With DFT (LDA), we obtain for rhombohedral PbGeMo2Te6 (R3) ((0001) in-plane biaxial strain of +3%) a density of states N(E) averaged over approximately EF ± 0.2 eV of 0.588 states/eV per atom, a spin polarisation of the electronic states near the Fermi level of 32.21 % and a maximum atom-resolved spin moment of 1.635 μ_B.